{"compound": "diamond cubic Si", "space_group": "Fd-3m", "system": "Ag on Si's site next to interstitial H, charge +1, spin 1/2, about C1 symmetry, nucleus: Si with 4 Si at 2.33 to 2.36 Å, 6.14 Å from the atom with the most spin", "method": "HSE06", "integrated spin magnetization in the atom's Voronoi volume [electrons]": 0.031, "s-projected spin magnetization within the atom's PAW sphere [electrons]": 0.001, "p-orbital spin population in the atom's PAW sphere [electrons]": 0.011, "d-orbital spin population in the atom's PAW sphere [electrons]": 0.002}
{"compound": "gas-phase reaction MoOBr4 + SiH4 → Mo(O)HBr3 + SiH3Br", "method": "ωB97M-V//PBE0-D3(BJ)", "remark": "not checked against measurements", "single-step enthalpy barrier at 298 K from separated reactants [kJ mol⁻¹]": 82.6, "one-step Gibbs activation energy at 298 K and 1 bar with respect to the free reactants [kJ mol⁻¹]": 125, "one-step Gibbs activation energy at 500 K and 1 bar with respect to the free reactants [kJ mol⁻¹]": 154, "one-step Gibbs activation energy at 700 K and 1 bar with respect to the free reactants [kJ mol⁻¹]": 184}
{"compound": "hydroxylated α-cristobalite SiO₂(101) (single silanols, 4.9 OH/nm²)", "system": "band of the torsion of OH bonded to Hf (one mode per cell) at the reacting site before the step Hf-O-H* + SiCl4 → Hf-O-SiCl3* + HCl (earlier: HfCl4 binds at O-H and loses Cl as HCl, then H2O replaces the grafted group's Cl with OH, releasing HCl (three times)), 1.6 nm² surface cell", "method": "PBEsol", "remark": "not checked against measurements; less sure, as it couples to atoms that were held", "out-of-plane IR intensity per cell [km/mol]": 12}
{"compound": "Cu", "space_group": "Fm-3m", "system": "cleavage through a sheet of Ga on Cu sites in the (111) plane, 4.52 Ga per nm² or 1 per 4 primitive cells of the plane, neutral cell, cut between atomic planes 2.06 Å apart", "method": "PBEsol on rescaled r2SCAN geometries", "remark": "not checked against measurements", "change in work of separation per Ga solute atom vs. the undoped crystal, without surface relaxation [eV]": -0.49, "peak cohesive stress in unrelaxed cleavage, approximated by the stress at r2SCAN's peak-stress opening [GPa]": 21.5, "relative change in peak traction compared with the pure crystal, estimated at the r2SCAN peak opening [%]": -9.4}
{"compound": "Ir", "space_group": "Fm-3m", "system": "decohesion between adjacent (211) planes, interlayer spacing 0.78 Å at the cleavage plane", "method": "r2SCAN", "decohesion energy without relaxation at a separation of 1.4 Å beyond the equilibrium interplanar spacing [J/m²]": 4.425, "decohesion energy without relaxation at a separation of 1.9 Å beyond the equilibrium interplanar spacing [J/m²]": 5.306, "decohesion energy without relaxation at a separation of 2.6 Å beyond the equilibrium interplanar spacing [J/m²]": 5.940, "decohesion energy without relaxation at a separation of 3.6 Å beyond the equilibrium interplanar spacing [J/m²]": 6.250, "unrelaxed cleavage energy at full separation [J/m²]": 6.340}
{"compound": "model native oxide of Cu: Cu₂O(100), bridging OH coverage 5.6 per nm²", "system": "tricarbonyl(trimethylenemethane)ruthenium adsorbed on a full inhibitor layer of acetylacetone (enol) (bound by Hacac + OH* → C5H7O2* + H2O; 2.8 per nm²), surface cell area 1.43 nm²", "method": "r2SCAN+rVV10", "remark": "not checked against measurements", "adsorption energy of the intact molecule, negative when bound [eV]": -0.42}
{"compound": "clean CoSi₂(111) surface with Si–Co–Si trilayer termination", "system": "C atom (bonded to 2 H, C and Al, and to Co of the surface) of intact adsorbed AlEt3, adsorbed at a surface density of 0.91 × 10¹⁴ per cm²", "method": "r2SCAN+rVV10", "remark": "at best metastable, as a reacted form is lower", "shortest C–H bond length [angstrom]": 1.09, "d_max(C–H) [angstrom]": 1.12, "carbon–carbon bond length [angstrom]": 1.54, "carbon–aluminum bond length [angstrom]": 2.28, "adsorbate–substrate bond distance d(C–Co) [angstrom]": 2.17, "z coordinate relative to the highest non-hydrogen atom of the slab without adsorbate [angstrom]": 2.0}
{"compound": "bare (0001)-oriented ruthenium surface", "system": "C atom (in C4H4S; bonded to H and C, and to 3 Ru of the surface) of reacted thiophene (rearranged), adsorbed at a surface density of 0.99 × 10¹⁴ per cm²", "method": "PBEsol ΔSCF on r2SCAN+rVV10 geometries", "remark": "its lab check passed, but had no case like this; other products may be lower", "C 1s core-level binding energy relative to E_F (calibrated against one experimental peak) [eV]": 284.33}
{"compound": "nonpolar o-phase (Pbcn) HfO₂ (111) film with 5 layers of metal ions and vacuum on both sides", "system": "Miller indices referred to a 4.9 × 5.7 × 5.2 Å cell, 1 HF adsorbed per 48 Å² surface cell on each side", "method": "r2SCAN+rVV10", "remark": "not checked against measurements", "γ_surf (mean of both faces, relative to the crystal and free HF at 0 K) [J/m²]": 0.80, "energy above the monoclinic bulk (space group P21/c), with HF referenced to the free molecule at 0 K [meV per cation]": 360.5, "E(parent bulk) − E(monoclinic P21/c bulk) [meV per cation]": 120.4, "adsorption energy per HF relative to the bare film (negative if favorable) [eV]": -2.724}
{"compound": "NbCoSi", "space_group": "Pnma", "system": "r2SCAN-optimized geometry with lattice parameters b < a < c", "method": "r2SCAN + Boltzmann transport with a constant mean free path", "remark": "not checked against measurements", "orbital MR (B ⊥ I, Bλ = 100 T nm, three-axis average) [%]": 2.1, "orbital MR (B ⊥ I, Bλ = 1000 T nm, three-axis average) [%]": 72, "three-axis-averaged longitudinal orbital magnetoresistance at Bλ = 100 T·nm [%]": 0.92, "three-axis-averaged longitudinal orbital magnetoresistance at Bλ = 1000 T·nm [%]": 21}
{"compound": "TiN", "space_group": "Fm-3m", "system": "strained along the (110) plane normal, no lateral cell relaxation", "method": "r2SCAN", "remark": "run without spin, though a magnetic state lies lower at the highest stress; past the first instability in r2SCAN", "dilatation at 9% applied strain in tension [%]": 9.0, "dilatation at 12% applied strain in tension [%]": 12.0, "dilatation at 15% applied strain in tension [%]": 15.0, "dilatation at 18% applied strain in tension [%]": 18.0, "dilatation at 21% applied strain in tension [%]": 21.0, "dilatation at 24% applied strain in tension [%]": 24.0}
{"compound": "gaseous HfI(NMe2)2", "system": "name: bis(dimethylamido)iodohafnium", "method": "ωB97M-V without VV10//ωB97X-D3(BJ)", "remark": "not checked against measurements", "mean static electronic polarizability volume α′ [Å³]": 23.2}
{"compound": "the reaction CHNH* → HCN* + H* on Al-terminated γ-TiAl(110)", "method": "RPBE//rev-vdW-DF2", "remark": "not checked against measurements", "reaction energy E_rxn, non-interacting separate adsorbates [eV]": -0.72}
{"compound": "solid Al2(C6H12NO)2(Me)4 (C6H12NO has SMILES CC([O-])=NC(C)(C)C)", "system": "molecular crystal, space group C2", "method": "rev-vdW-DF2", "shortest intermolecular Al···C distance [angstrom]": 4.12}
{"compound": "amorphous oxide with a metal composition of In:Ga:Zn = 3:1:1", "system": "O atom (bonded to 4 Zn at 1.96 to 2.05 Å), defect-free, melt-quenched sample 4", "method": "r2SCAN", "remark": "such values missed their lab check; a learned potential made the glass", "¹⁷O quadrupole coupling constant (C_Q) [MHz]": -0.81, "electric-field-gradient (EFG) asymmetry η": 0.46}
{"compound": "gas-phase reaction Si2H6 + HF → SiH3F + SiH4", "method": "transition-state theory on PBE0-D3(BJ)", "remark": "not checked against measurements; the barrier from the reactants' complex may be much higher", "log10 of the rate per molecule in s⁻¹ at a co-reactant partial pressure of 100 Pa and 200 °C": -11.8, "log10 of the rate per molecule in s⁻¹ at a co-reactant partial pressure of 100 Pa and 300 °C": -9.1, "log10 of the rate per molecule in s⁻¹ at a co-reactant partial pressure of 100 Pa and 400 °C": -7.2}
{"compound": "non-polar orthorhombic (Pbcn) HfO2 with Ta on 3.12% of the cation sites and N on 1.56% of the anion sites", "system": "stress-free, one quasi-random Hf31TaO63N cell", "method": "r2SCAN", "remark": "not checked against measurements", "relative energy (polar Pca2_1 phase = 0) [meV per formula unit]": 15.0}
{"compound": "antimony-doped 4H-SiC (P6_3mc) containing 1.3×10²¹ cm⁻³ of substitutional Sb_C (2.78% of that sublattice)", "system": "ordered neutral h-site dopants, 4 Si neighbors, undoped-host lattice (r2SCAN), site sym. 3m, w/o SOC", "method": "r2SCAN", "remark": "not checked against measurements; another form is close in energy, and other methods may prefer it; the valence band edge is ill-defined", "energy of the lowest VBM-derived level in the doped crystal relative to the undoped VBM [eV]": -0.262, "spectral weight carried by the lowest component of the split valence band maximum [%]": 60, "doping-induced shift of the second-lowest sublevel of the split valence band edge [eV]": 0.638, "SW of the 2nd-lowest VBM sublevel [%]": 34}
{"compound": "ion-pair dissociation of gaseous PbH into Pb⁺ and H⁻ by electron impact", "method": "CCSD(T)//ωB97X-D3(BJ)", "remark": "not checked against measurements", "E_th (thermochemical, 0 K) [eV]": 8.20}
{"compound": "fluorosilicate glass (SiOF) with 7% F (modelled as Si36F8O68)", "system": "one HCl molecule, at one cell's lowest site, centred 3.23 Å from the nearest atom of the undisturbed glass, closest contact H to F 2.10 Å", "method": "r2SCAN on r2SCAN+rVV10 geometries", "remark": "not checked against measurements; the glass is a bond-switching model", "E(host + dissolved gas) − E(host) − E(free gas) [eV]": -0.22}
{"compound": "Pt (111), bare", "system": "HfCl4 adsorbed on a full inhibitor layer of ethanol (bound by EtOH → C2H5O* + ½ H2; 4.2 per nm²), surface cell area 1.67 nm²", "method": "rev-vdW-DF2//r2SCAN+rVV10", "remark": "not checked against measurements; the reference layer relaxed to a lower form", "adsorption energy of the intact molecule, negative when bound [eV]": -1.23}
{"compound": "SiH3F adsorbed on Si-terminated C54-TiSi2(111)", "method": "r2SCAN+rVV10//rev-vdW-DF2", "remark": "the same calculation in rev-vdW-DF2 missed its lab check on binding energies; some starts fell apart, so it may be short-lived", "harmonic Gibbs free energy of adsorption at 10 Pa and 200 °C [eV]": 0.62, "harmonic Gibbs free energy of adsorption at 10 Pa and 300 °C [eV]": 0.85, "harmonic Gibbs free energy of adsorption at 10 Pa and 400 °C [eV]": 1.08}
{"compound": "a free-standing (101) film of 5 cation layers cut from tetragonal (P42/nmc) ZrO2", "system": "indexed on a 3.6 × 3.6 × 5.2 Å cell, with 3 H2O taken up on each face per 45 Å² cell", "method": "r2SCAN+rVV10", "remark": "not checked against measurements", "average bond length of 3-fold coordinated surface O [angstrom]": 2.12, "mean Bader charge of 3-coordinate oxygen at the surface [e]": -1.31, "average bond length of 4-fold coordinated surface O [angstrom]": 2.26, "mean Bader charge of 4-coordinate oxygen at the surface [e]": -1.34, "average M–OH bond length for surface OH coordinated to 1 cation [angstrom]": 2.08, "mean Bader charge of surface μ_1-OH [e]": -0.69}
{"compound": "elementary step Mo(OH)Cl₄* + * → MoCl₄* + OH* on Mo(111)", "method": "harmonic transition-state theory on optB88-vdW//rev-vdW-DF2", "remark": "the same calculation in rev-vdW-DF2 missed its lab check on barriers; the path may rise further; only an estimate, as no saddle converged; further bonds break past the saddle", "200 °C forward rate constant, log10(k/s⁻¹)": 12.1, "300 °C forward rate constant, log10(k/s⁻¹)": 12.1, "400 °C forward rate constant, log10(k/s⁻¹)": 12.1, "log₁₀(k_−1/s⁻¹), reverse step, per site with θ = 1 for each reacting adsorbate, T = 300 °C": 11.2}
{"compound": "wurtzite GaN", "system": "point defect Wᵢ", "method": "HSE06", "shortest W–N bond length, q = +5 [angstrom]": 1.77, "shortest W–N bond length, q = +4 [angstrom]": 1.77, "shortest W–N bond length, q = +3 [angstrom]": 2.05, "shortest W–N bond length, q = +2 [angstrom]": 1.96, "shortest W–N bond length, q = 0 [angstrom]": 2.03}
{"compound": "the gas-phase dissociation CuCl(thf)⁺ → CuCl⁺ + THF", "system": "thf: tetrahydrofuran", "method": "ωB97M-V//ωB97X-D3(BJ)", "remark": "not checked against measurements; the double hybrid and the other functionals disagree", "dissociation energy at 0 K [eV]": 2.97}
{"compound": "the gas-phase dissociation Sb(CF3)Cl2⁺ → SbCl2 + CF3⁺", "method": "ωB97M-V//ωB97X-D3(BJ)", "remark": "not checked against measurements", "dissociation energy at 0 K [eV]": 1.31}
{"compound": "NaTaO₃ with the defect pyrochlore structure", "system": "unstressed", "method": "PBEsol", "remark": "not checked against measurements; the defect-pyrochlore cell's phonons weren't tested", "excess energy over the perovskite form [meV per formula unit]": 488.7}
{"compound": "CoCl_ads on cobalt (0001)", "method": "optB88-vdW//rev-vdW-DF2", "remark": "the same calculation in rev-vdW-DF2 missed its lab check", "formation energy (reference species: Co(s), HCl(g), H₂(g)) [eV]": -0.46}
{"compound": "gas-phase reaction AsCl3 + H2O → AsCl2(OH) + HCl", "method": "ωB97M(2)//PBE0-D3(BJ)", "remark": "not checked against measurements", "reaction enthalpy at 298 K [kJ mol⁻¹]": 10.6}
{"compound": "gas-phase ion-pair process e⁻ + RuCl(OH) → RuCl⁺ + OH⁻ + e⁻", "method": "CCSD(T)//ωB97X-D3(BJ)", "remark": "not checked against measurements", "E_th (thermochemical, 0 K) [eV]": 10.27}
{"compound": "extra Ga atom in FSG dielectric (SiOF) (7% F)", "system": "in charge state +3, E_F = (E_VBM + E_CBM)/2, averaged over the most favourable site per cell", "method": "DD-PBE0 on r2SCAN geometries", "remark": "not checked against measurements; the glass is a bond-switching model", "solution energy relative to a free Ga atom [eV]": 2.95}